Simulation summary

## CsSi [P-43n]
r2SCAN meta-GGA results
nearest neighbours (Si–Si): 2.41 Å
nearest neighbours (Cs–Si): 3.59 Å

## triclinic RbSb₂PO₁₂S₂ [P1̄, no. 2]
r2SCAN meta-GGA results
energy above hull: 0.0 meV/atom
cohesive energy: 4.49 eV/atom
density: 3.86 g/cm³
formation energy with spin-orbit coupling: -1.753 eV/atom

## tetragonal Ga₂Ag₆Y [P4/mmm, no. 123]
r2SCAN meta-GGA results
states at the Fermi level: 0.40 per eV per atom

## triclinic Sn₂FeLa [P1̄, no. 2]
r2SCAN meta-GGA results
remark: metallic, and in good metals electrons carry most of the heat
bulk over shear modulus: 2.33
longitudinal sound speed: 3.84 km/s
transverse sound speed: 2.01 km/s
mean sound speed: 2.25 km/s
Debye temperature: 229 K
minimum lattice thermal conductivity: 0.51 W/(m K)

## Ga2Te2IBr [Cm]
r2SCAN+rVV10 shifted to the HSE06 gap results
refractive index at 589 nm (at 7° from c): 2.49
refractive index at 589 nm (nearly perpendicular to the bc plane): 2.61
refractive index at 589 nm (along b): 2.77

## orthorhombic AmLa₃O₇ [Cmcm, no. 63]
r2SCAN meta-GGA results
electrons per atom (filled shells, La 5d): 1.1
band centre from the valence band top (filled shells, La 5d): -2.61 eV
electrons per atom (filled shells, La 4f): 0.2
band centre from the valence band top (filled shells, La 4f): -1.59 eV
electrons per atom (filled shells, Am 6d): 1.4
band centre from the valence band top (filled shells, Am 6d): -3.44 eV

## monoclinic SnPdCa₄ [C2/c, no. 15]
r2SCAN meta-GGA results
states at Fermi level with spin-orbit coupling: 0.51 per eV per atom

## Ca3Cu3Ga8 [C2/m]
r2SCAN meta-GGA results
resistivity times mean free path along worst axis: 24.5 ×10⁻¹⁶ Ω m²

## RbVP2O7 [P21/c]
HSE06 hybrid DFT results
calculated least direct gap: 3.20 eV

## orthorhombic AgK₂Cl₃F [Immm, no. 71]
r2SCAN+rVV10 results
electrons per atom (filled shells, K 3p): 6.0
band centre from the Fermi level (filled shells, K 3p): -12.24 eV
electrons per atom (filled shells, Ag 4d): 9.5
band centre from the Fermi level (filled shells, Ag 4d): -3.26 eV
electrons per atom (filled shells, Cl 3p): 5.6
band centre from the Fermi level (filled shells, Cl 3p): -2.19 eV

## Y3In5O12 [Ia-3d]
r2SCAN shifted to the HSE06 gap results
refractive index at long wavelengths: 1.97
electronic permittivity: 3.89
refractive index at 589 nm: 2.02
Abbe number: 27
onset of direct absorption at 1 per μm: 3.84 eV
calculated onset above band gap: 0.38 eV

## Ra3Ga2Ge4O14 [P321]
r2SCAN meta-GGA results
electrons per atom (filled shells, Ga 4s): 0.5
band centre from the valence band top (filled shells, Ga 4s): -5.96 eV
electrons per atom (filled shells, Ga 4p): 0.8
band centre from the valence band top (filled shells, Ga 4p): -3.94 eV
electrons per atom (filled shells, Ge 4s): 0.6
band centre from the valence band top (filled shells, Ge 4s): -8.05 eV